Simulation summary

- C₈H₃Cl₃N₂O₂ [No. 2]: r2SCAN+rVV10 electron occupation of the 2p subshell per nitrogen atom 3.8, mean energy of the filled nitrogen 2p states measured from the valence band edge -4.34 eV, electron occupation of the 3p subshell per chlorine atom 5.0, mean energy of the filled chlorine 3p states measured from the valence band edge -3.31 eV
- beta-SrGe(PO₄)₂: r2SCAN meta-GGA me* 0.66 mₑ
- Pd₄PtAu₃ [No. 139]: r2SCAN meta-GGA Pd-projected spin moment magnitude from a calculation with spin-orbit coupling 0.08 Bohr magnetons, Pt-projected spin moment magnitude from a calculation with spin-orbit coupling 0.15 Bohr magnetons, total spin moment M_spin with spin–orbit coupling (SOC) 0.46 μB per formula unit
- Y3Rh2Si2 [Pbcm]: r2SCAN meta-GGA formation enthalpy -1.01 eV/atom